Computed values

Task: estimate the r²SCAN+D4 result for Be₇HgTe₈ (Pm, no. 6).
Answer: electron effective mass 0.27 m_e

Task: estimate the GGA-PBE result for AuCsSe (Cmcm, no. 63).
Answer: electron effective mass 0.52 m_e

Task: estimate the PBE+D3(BJ) result for Zn₂Cd₂MgS₅ (R3m, no. 160).
Answer: electron effective mass 0.16 m_e

Task: estimate the r²SCAN result for Te2Ta2O9 (Fdd2) (on the lattice of Te2V2O9).
Answer: electron effective mass 0.74 m_e

Task: estimate the PW91 result for GaScYN₃ (P3m1, no. 156).
Answer: electron effective mass 0.38 m_e

Task: estimate the GGA-PBE result for GeSi2O6 (C222).
Answer: electron effective mass 0.54 m_e

Q: What does GGA-PBEsol give for InAl2Sb3 (P3m1)?
A: The electron effective mass is 0.16 m_e.

Q: What does r²SCAN+rVV10 give for Sn₃MgO₄ (P4mm, no. 99)?
A: The electron effective mass is 0.48 m_e.

Task: estimate the GGA-PBEsol result for AlGa₂ScO₆ (R3, no. 146) (-1.2% uniaxial deformation along [0001]).
Answer: electron effective mass 0.38 m_e

Task: estimate the r²SCAN result for GeSi7C8 (P3m1) (remark: doubtful: the result may have an error that comes from the set-up or the analysis).
Answer: electron effective mass 0.36 m_e

Task: estimate the SCAN result for Al₃In₂Sc₃N₈ (Cm, no. 8) ((010) plane strained biaxially by +0.75%) (remark: doubtful).
Answer: electron effective mass 1.40 m_e

Q: What does GLLB-SC give for Be4I5Br3 (P1) (-0.5% biaxial strain in the (001) plane)?
A: The electron effective mass is 0.89 m_e.

Task: estimate the GGA-PBEsol result for Al₅In₂As₇ (I-4m2, no. 119).
Answer: electron effective mass 0.08 m_e

Task: estimate the r²SCAN result for sodium metagermanate (Cmc2₁, no. 36) ((001) plane strained biaxially by +1.5%).
Answer: electron effective mass 0.43 m_e

Q: What does DFT-LDA give for tritantalum pentanitride (Imm2, no. 44) ((001) plane strained biaxially by -1.5%)?
A: The electron effective mass is 1.16 m_e.

Q: What does DFT-LDA give for bromine(III) fluoride (Cmc2₁, no. 36)?
A: The electron effective mass is 1.36 m_e.

Q: What does GGA-PBE give for InGa2PAs2 (Imm2) (-1% biaxial strain in the (001) plane)?
A: The electron effective mass is 0.04 m_e.

Q: What does DFT-LDA give for Ga2SeS (P-6m2) (-3.6% biaxial strain in the (0001) plane)?
A: The electron effective mass is 0.42 m_e.

Q: What does GFN1-xTB (tight binding) give for ordered W₀.₇₅Mo₀.₂₅S₂ (Imm2, no. 44) ((010) plane strained biaxially by -0.8%) (remark: doubtful)?
A: The electron effective mass is 1.30 m_e.

Task: estimate the GGA-PBEsol result for SnCu₂MgS₄ (I-4, no. 82) (+1.5% [001] uniaxial strain, lateral dimensions fixed).
Answer: electron effective mass 0.08 m_e

Task: estimate the rev-vdW-DF2 result for VIn₂PO₈ (Amm2, no. 38) ((001) plane strained biaxially by +3.6%).
Answer: electron effective mass 0.52 m_e

Q: What does GGA-PBE give for Y2InGaO6 (P-6m2) (on the lattice of Sc2InGaO6)?
A: The electron effective mass is 0.42 m_e.

Q: What does revPBE give for AlFe₂BiO₆ (R3, no. 146) ((0001) plane strained biaxially by -2.4%)?
A: The electron effective mass is 1.82 m_e.

Task: estimate the DFT-LDA result for Ta2O5 (Pmm2).
Answer: electron effective mass 0.56 m_e

Q: What does GLLB-SC give for ordered Ta₁.₅Nb₀.₅O₅ (Amm2, no. 38) ((001) plane strained biaxially by -3.6%)?
A: The electron effective mass is 1.59 m_e.

Task: estimate the GGA-PBE result for Hf₃Ge₃N₈ (Imm2, no. 44).
Answer: electron effective mass 0.21 m_e

Task: estimate the rev-vdW-DF2 result for scandium sesquioxide (C2/m, no. 12) (remark: doubtful).
Answer: electron effective mass 2.55 m_e

Q: What does SCAN give for Sn₂AgIrHf₂ (R3m, no. 160)?
A: The electron effective mass is 0.45 m_e.

Q: What does SCAN give for Hf₂Si₃C₅ (R3m, no. 160)?
A: The electron effective mass is 0.75 m_e.

Task: estimate the GGA-PBEsol result for a sheet of Ga4TeSeS2.
Answer: electron effective mass 0.19 m_e

Q: What does GGA-PBE give for PdBeF₆ (R-3, no. 148) ((0001) plane strained biaxially by -1.2%) (remark: doubtful)?
A: The electron effective mass is 3.39 m_e.

Task: estimate the optB88-vdW result for MoW₃SSe₇ (P3m1, no. 156) ((0001)-plane biaxial strain: +2%, cell clamped out of plane).
Answer: electron effective mass 0.47 m_e